DFT results

Ag3In (Pmmn, No. 59), (1 0 0) facet, 7.1 Å thick layer by r2SCAN => surface energy γ 0.8 J/m2